Simulation summary

HSE06 ΔSCF on r²SCAN+rVV10 geometries run on hydroxylated α-cristobalite SiO2(101) (single silanols, 4.9 OH/nm²), C atom (in C8H14HfNO; bonded to 3 H and N; one of 2 alike) of the adsorbed product of the step O-Hf(C5H5)(NMe2)2* + MeOH → O-Hf(C5H5)(NMe2)(OMe)* + HNMe2 (earlier: HfCp(NMe2)3 binds at O-H and loses NMe2 as HNMe2), at a coverage of 0.61/nm² (remark: not checked against measurements; the product may have lower forms) finished: C 1s core-level shift relative to C bonded to 3 H and one N in gas-phase CpHf(NMe2)3 = 0.14 eV